First-principles data

- anatase-type zirconium oxide(1 0 1) slab: r²SCAN valence band maximum below the vacuum level 7.45 eV
- YMg3AsP2 (R3m): r2SCAN+rVV10 formation energy -1.05 eV atom⁻¹